Computed values

We ran hybrid DFT (HSE06) on interstitial P in zinc-blende GaAs (F-43m) (charge -1) (remark: from a small supercell, whose images affect the defect strongly) and found that its 3rd shortest P–Ga interatomic distance is 3.02 Å, its k_stretch(P–Ga) for the 3rd nearest Ga is 1.0 eV/Å², its P–As distance to the 2nd nearest As atom is 3.07 Å, its P–As stretching force constant for the 2nd nearest As atom is 1.5 eV/Å², its 3rd shortest P–As interatomic distance is 3.23 Å and its k_stretch(P–As) for the 3rd nearest As is 1.4 eV/Å².